HSE06 on r2SCAN+rVV10 geometries run on layered hexagonal (held flat) ZnO with S on 2.08% of the anion sites, fully relaxed Zn48O47S supercell (remark: not checked against measurements) finished: highest filled level relative to the wurtzite phase's (aligned at the anions) = 0.08 eV, lowest empty level relative to the wurtzite phase's (aligned at the anions) = 0.04 eV
HSE06 on r2SCAN+rVV10 geometries run on Al0.67Sc0.33N in the zinc blende structure with hafnium occupying 2.08% of the cation sites and carbon 2.08% of the anion sites, relaxed lattice parameters and positions (zero stress), one Al31Sc16HfCN47 SQS, no configurational averaging (remark: not checked against measurements) finished: highest filled level relative to the wurtzite phase's (aligned at the anions) = 0.08 eV, lowest empty level relative to the wurtzite phase's (aligned at the anions) = -0.65 eV
HSE06 on r2SCAN+rVV10 geometries run on planar-constrained hexagonal h-Zn0.67Mg0.33O with 4.17% of the cations replaced by Sr, relaxed lattice parameters and positions (zero stress), one Zn30Mg16Sr2O48 SQS, no configurational averaging (remark: not checked against measurements) finished: highest filled level relative to the wurtzite phase's (aligned at the anions) = 0.30 eV, lowest empty level relative to the wurtzite phase's (aligned at the anions) = 0.10 eV